Within HSE, Gd2ScGaO6 [P21/c] is found to have a theoretical smallest valence-to-conduction band separation at the same k-point of 6.41 eV, a D_calc of 7.37 g/cm³ and a decomposition energy (negative if stable) of 28 meV atom⁻¹.
Sb(TeO3)Cl [Pnma] was studied in HSE, where its theoretical smallest valence-to-conduction band separation at the same k-point equals 4.58 eV.
Within HSE, HgGaSbTe [No. 160] is found to have a theoretical smallest valence-to-conduction band separation at the same k-point of 0.23 eV and a theoretical band gap including spin-orbit coupling of 0.00 eV.
Within HSEsol, HgSb₂O₆ [No. 162] is found to have a theoretical smallest valence-to-conduction band separation at the same k-point of 3.07 eV, a theoretical band gap including spin-orbit coupling of 2.15 eV, a D_calc of 7.72 g/cm³ and a decomposition energy (negative if stable) of -17 meV atom⁻¹.
NiIrAsSe3 [Pc] was studied in r²SCAN, where its theoretical smallest valence-to-conduction band separation at the same k-point equals 0.42 eV.
PbGeWO5 [C2/m] was studied in r²SCAN, where its theoretical smallest valence-to-conduction band separation at the same k-point equals 3.14 eV.
HfV2O7 [P21/c] was studied in HSE, where its theoretical smallest valence-to-conduction band separation at the same k-point equals 4.15 eV.
Mg₂BeTe₃ [No. 36] was studied in HSE, where its theoretical smallest valence-to-conduction band separation at the same k-point equals 3.56 eV and its theoretical band gap including spin-orbit coupling equals 3.18 eV.